Simulation summary

CaMgNiH4 [P213] by DFT-r2SCAN -> dimensionless Fröhlich coupling strength for electrons 3.87, E$_b$ (electron polaron) 134 meV, Fröhlich polaron coupling constant for holes 3.59, E$_{bind}$ of the hole polaron 124 meV
RbVO$_2$(SO$_4$) [P2$_1$2$_1$2$_1$] by DFT-r2SCAN -> dimensionless Fröhlich coupling strength for electrons 11.1
AgScSe$_2$ [P2$_1$2$_1$2$_1$] by DFT-r2SCAN -> dimensionless Fröhlich coupling strength for electrons 1.64, E$_b$ (electron polaron) 50 meV, m*$_{pol}$ (electron) 2.2 m_0
Nd$_2$(C$_3$H$_2$O$_6$)$_3$·6H$_2$O [R32] by r2SCAN+rVV10 and r2SCAN -> dimensionless Fröhlich coupling strength for electrons 23.7